Computed values

the aqueous oxidation of the Si-Si bond of Si(SiH3)(OH)2-SiH3 (a cluster model of silicon) by peracetic acid, 3 further explicit waters, etchant at 1 mol/L, an alternative to the lowest path found, multistep oxidation by ωB97M-V/C-PCM//B3LYP-D4 (remark: this method missed its lab check; rough, as a constrained structure stands in for a saddle) => Gibbs free energy barrier at 25 °C (largest rise from the reactants or any preceding minimum) 93.1 kJ mol⁻¹
Si–H bond cleavage in Si(OH)2F-H by HF2⁻ in aqueous solution, 3 further explicit waters, etchant at 1 mol/L, associative path by ωB97M-V/C-PCM//B3LYP-D4 (remark: this method missed its lab check) => Gibbs free energy barrier at 25 °C (largest rise from the reactants or any preceding minimum) 55.6 kJ mol⁻¹, per-bond log10 TST rate (rate in s⁻¹) for 1 M etchant at T = 25 °C 3.1
Si-O bond breaking by acid hydrolysis (H3O⁺, aqueous) in the Si(OH)2F-OSiH3 cluster model of SiO2, 1 further explicit water, etchant at 1 mol/L, associative path by LC-ωPBE-D3(BJ)/SMD//B3LYP-D4 (remark: this method missed its lab check; a structure keeps a stray imaginary mode; with so few waters the separated reactants lie too high, so the etchant seems too reactive) => Gibbs free energy barrier at 25 °C (largest rise from the reactants or any preceding minimum) 84.1 kJ mol⁻¹, per-bond log10 TST rate (rate in s⁻¹) for 1 M etchant at T = 25 °C -1.9
aqueous cleavage of the Si-O bond of Si(CH3)3-OSi(OH)3 (a cluster model of a silylated oxide or low-k film) by water, 3 further explicit waters, in pure water, direct path with no adduct by LC-ωPBE-D3(BJ)/SMD//B3LYP-D4 (remark: this method missed its lab check) => Gibbs free energy barrier at 25 °C (largest rise from the reactants or any preceding minimum) 149.2 kJ mol⁻¹, log₁₀(k_TST/s⁻¹) per bond (pure H₂O, 25 °C) -13.3
hydrolysis of the Ge-Ge bond in GeH(GeH3)2-GeH3 (a cluster model of germanium) in aqueous solution, 3 further explicit waters, in pure water, an alternative to the lowest path found, direct path with no adduct by ωB97M-V/C-PCM//B3LYP-D4 (remark: this method missed its lab check; rough, as a constrained structure stands in for a saddle; ωB97M-V's barriers for Ge and SiGe are far above those from measured etch rates) => Gibbs free energy barrier at 25 °C (largest rise from the reactants or any preceding minimum) 204.5 kJ mol⁻¹
the aqueous cleavage of the Sn-O bond of Sn(CH3)(OH)2-OSn(OH)2CH3 (a cluster model of a tin-oxo resist) by acetic acid, 3 further explicit waters, etchant at 1 mol/L, a path on which the metal first binds the new group by ωB97M-V/SMD//B3LYP-D4 (remark: this method missed its lab check; rough, as its top isn't a saddle; the metal has fewer neighbors than in many solids, so may react far more easily than its film; the metal may hold too few waters; ωB97M-V's barriers on metals are below measured ones; forms with a further bridge, which can be much lower, were left out) => Gibbs free energy barrier at 25 °C (largest rise from the reactants or any preceding minimum) 21.9 kJ mol⁻¹, per-bond log10 TST rate (rate in s⁻¹) for 1 M etchant at T = 25 °C 9.0
Si-O bond breaking by acid hydrolysis (H3O⁺, aqueous) in the Si(OH)3-OSi(OH)3 cluster model of SiO2, 4 further explicit waters, etchant at 1 mol/L, associative path by r²SCAN-D4/SMD//B3LYP-D4 (remark: this method missed its lab check; probably too high, as the hydronium must stay beside the bond) => Gibbs free energy barrier at 25 °C (largest rise from the reactants or any preceding minimum) 76.9 kJ mol⁻¹, per-bond log10 TST rate (rate in s⁻¹) for 1 M etchant at T = 25 °C -0.7
aqueous Si(NHSiH3)(OSiH3)(OH)-OSiH3 + HF + H3O⁺ reaction (Si–O cleavage, silicon oxynitride cluster model), 3 further explicit waters, etchant at 1 mol/L, its parts already together, associative path by LC-ωPBE-D3(BJ)/SMD//B3LYP-D4 (remark: this method missed its lab check) => Gibbs free energy barrier at 25 °C (largest rise from the reactants or any preceding minimum) 41.5 kJ mol⁻¹, decadic logarithm of the Eyring–Polanyi rate per bond in s⁻¹ at 25 °C with the pre-formed etchant complex at 1 mol dm⁻³ 5.5
aqueous Si(OSiH3)2(OH)-NHSiH3 + HF + H3O⁺ reaction (Si–N cleavage, silicon oxynitride cluster model), 3 further explicit waters, etchant at 1 mol/L, its parts already together, associative path by PBE0-D3(BJ)/SMD//B3LYP-D4 (remark: this method missed its lab check; ωB97M-V's Si-N barriers are far below those from measured etch rates) => Gibbs free energy barrier at 25 °C (largest rise from the reactants or any preceding minimum) 35.0 kJ mol⁻¹, decadic logarithm of the Eyring–Polanyi rate per bond in s⁻¹ at 25 °C with the pre-formed etchant complex at 1 mol dm⁻³ 6.7
scission of the Si-N bond of Si(NHSiH3)2F-NHSiH3 (a Si3N4 model cluster) by H2PO4⁻ in aqueous solution, 3 further explicit waters, etchant at 1 mol/L, associative path by LC-ωPBE-D3(BJ)/SMD//B3LYP-D4 (remark: this method missed its lab check; ωB97M-V's Si-N barriers are far below those from measured etch rates) => Gibbs free energy barrier at 25 °C (largest rise from the reactants or any preceding minimum) 37.2 kJ mol⁻¹, per-bond log10 TST rate (rate in s⁻¹) for 1 M etchant at T = 25 °C 6.3
Si(OH)3-OH(aq) hydrolysis via Si–O scission, 3 further explicit waters, in pure water, an alternative to the lowest path found, associative path by DLPNO-CCSD(T)/CBS//B3LYP-D4 plus ωB97M-V/SMD solvation (remark: this method missed its lab check) => Gibbs free energy barrier at 25 °C (largest rise from the reactants or any preceding minimum) 101.6 kJ mol⁻¹
F⁻-induced scission of the Ge-H bond of GeH(GeH3)2-H (a Ge model cluster) in water, 4 further explicit waters, etchant at 1 mol/L, direct path with no adduct by r²SCAN-D4/SMD//B3LYP-D4 (remark: this method missed its lab check; ωB97M-V's barriers for Ge and SiGe are far above those from measured etch rates) => Gibbs free energy barrier at 25 °C (largest rise from the reactants or any preceding minimum) 151.3 kJ mol⁻¹, per-bond log10 TST rate (rate in s⁻¹) for 1 M etchant at T = 25 °C -13.7
silicon–hydrogen bond cleavage by the H2F3⁻ ion in water for silicon modeled as a Si(SiH3)3-H cluster, 3 further explicit waters, etchant at 1 mol/L, associative path by LC-ωPBE-D3(BJ)/SMD//B3LYP-D4 (remark: this method missed its lab check) => Gibbs free energy barrier at 25 °C (largest rise from the reactants or any preceding minimum) 91.7 kJ mol⁻¹, per-bond log10 TST rate (rate in s⁻¹) for 1 M etchant at T = 25 °C -3.3
scission of the Si-N bond of Si(NH2)2(OH)-N(SiH3)2 (a Si3N4 model cluster) by HF2⁻ in aqueous solution, 3 further explicit waters, etchant at 1 mol/L, associative path by ωB97M-V/SMD//B3LYP-D4 (remark: this method missed its lab check; probably overstates the barrier, as another protonated group would leave first; ωB97M-V's Si-N barriers are far below those from measured etch rates) => Gibbs free energy barrier at 25 °C (largest rise from the reactants or any preceding minimum) 61.4 kJ mol⁻¹, per-bond log10 TST rate (rate in s⁻¹) for 1 M etchant at T = 25 °C 2.0, base-10 logarithm of the second-order rate constant per bond in L/(mol·s) from the Eyring equation at 25 °C and infinite dilution 5.0
the aqueous cleavage of the Si-N bond of Si(OH)3-N(SiH3)2 (a cluster model of silicon nitride) by water (helped by NH3), 3 further explicit waters, etchant at 1 mol/L, associative path by PBE0-D3(BJ)/SMD//B3LYP-D4 (remark: this method missed its lab check; ωB97M-V's Si-N barriers are far below those from measured etch rates) => Gibbs free energy barrier at 25 °C (largest rise from the reactants or any preceding minimum) 70.4 kJ mol⁻¹, per-bond log10 TST rate (rate in s⁻¹) for 1 M etchant at T = 25 °C 0.5
the aqueous cleavage of the Ti-O bond of Ti(OH)3-OTi(OH)3 (a cluster model of TiO2) by HF with H3O⁺, 3 further explicit waters, etchant at 1 mol/L, its parts already together, a path on which the metal first binds the new group by PBE0-D3(BJ)/SMD//B3LYP-D4 (remark: this method missed its lab check; the metal has fewer neighbors than in many solids, so may react far more easily than its film; the metal may hold too few waters; ωB97M-V's barriers on metals are below measured ones; forms with a further bridge, which can be much lower, were left out) => Gibbs free energy barrier at 25 °C (largest rise from the reactants or any preceding minimum) 47.6 kJ mol⁻¹, decadic logarithm of the Eyring–Polanyi rate per bond in s⁻¹ at 25 °C with the pre-formed etchant complex at 1 mol dm⁻³ 4.5